La2ScPt4Ga3 (P-4m2) by DFT-r2SCAN -> volume per atom 20.1 Å^3/atom
UMo13P9 (P-6m2) by DFT-r2SCAN -> bulk resistivity times mean free path along the axis where the product is largest 48.2 ×10⁻¹⁶ Ω m², transport spin polarization -9 %
KLi2BiCl6 (R-3) by r2SCAN+rVV10 -> hole effective mass in the ab plane 2.8 m0
La3Au4Ge4 (C2/m) by DFT-r2SCAN -> bare intraband plasma frequency ħω_p 2.91 eV, lowest bare plasma energy over all polarisations 2.10 eV, lowest plasmon energy 12.89 eV, solar absorptance αs (opaque) 49 %, fraction of daylight transmitted by a 10-nm-thick film 28 %, hyperbolic spectral bandwidth Δ(ħω) 0.00 eV
SrLaPd10 (Pmmm) by DFT-r2SCAN -> plasma frequency 4.04 eV, root-mean-square Fermi velocity 3.56 ×10⁵ m/s, ρλ 11.8 ×10⁻¹⁶ Ω m², lowest free-carrier plasma energy 3.22 eV, maximum plasma energy ħω_p 4.91 eV, resistivity × MFP along the best axis 7.53 ×10⁻¹⁶ Ω m²
V2Te2O9 (Fdd2) by DFT-r2SCAN -> a-axis hole effective mass 1.9 m0, hole mass parallel to the c-axis 3.8 m0, hole effective mass along the b axis 16 m0
CeIr2Si (I41/amd) by DFT-r2SCAN -> stiffness matrix element C11 251 GPa, stiffness matrix element C12 105 GPa, stiffness matrix element C13 135 GPa, stiffness matrix element C33 292 GPa, stiffness matrix element C44 56.2 GPa, stiffness matrix element C66 97.3 GPa
C4H16ClN8NpO6 (C2/c) by r2SCAN+rVV10 -> spontaneous magnetization 0.068 T